DFT results

crystal & symmetry & functional & result & experiment \\
\hline
Li2MgSiS2Te2 & C2 & PET-OMat-S (machine-learned potential) & shear modulus (VRH average) 14.63 GPa; Hill Young's modulus EH 38.41 GPa; Poisson's ratio (Hill) 0.313; speed of sound (longitudinal, polycrystalline) 4.090 km/s; transverse acoustic velocity vT in polycrystalline form 2.135 km/s; Debye temperature (elastic) 243.4 K & - \\
La2O3 & Pnma & DD-RSH-CAM & calculated Eg 4.76 eV & La2O3 (P-3m1): band gap = 5.5 eV \\